{"compound": "interstitial O near the interface of orthorhombic Hf0.5Zr0.5O2(100) on amorphous Al2O3", "system": "0.6 Å into the orthorhombic Hf0.5Zr0.5O2 from interface 1, bonded to 1 Al + 1 Hf + 1 O + 1 Zr at charge +2, bonded to 1 Al + 1 Hf + 1 Zr at charge -2", "method": "TASK", "remark": "one site in one model; shallow levels aren't counted; the defect moves or rebonds away from this site", "most stable charge state for E_F at the valence band maximum of orthorhombic Hf0.5Zr0.5O2 [e]": 2, "q_stable at E_F = E_CBM of orthorhombic Hf0.5Zr0.5O2 [e]": -2}
{"compound": "silicon on the hafnium site near the interface of o-Hf0.5Zr0.5O2(100) on a-SiO2", "system": "within a-SiO2, 0.1 Å beyond interface 1, first shell of 6 O", "method": "TASK", "remark": "one site in one model; shallow levels aren't counted; includes a wider rearrangement of the stack", "most stable charge state for E_F at the valence band maximum of orthorhombic Hf0.5Zr0.5O2 [e]": 0.00, "q_stable at E_F = E_CBM of orthorhombic Hf0.5Zr0.5O2 [e]": -2}